First-principles data

* Hf2VTiS8 in P-3m1: HSE06+D3(BJ) (remark: doubtful: the gap is so narrow that the bands may be inverted) CBM effective mass 0.11 m_e
* In6Te2Se3S in P3m1: HSE06+D3(BJ) CBM effective mass 0.12 m_e
* ZnCd2Mg3Se6 in P-4m2: HSE CBM effective mass 0.17 m_e
* SnCl2F in I4/mmm, at 2 GPa: r²SCAN CBM effective mass 0.28 m_e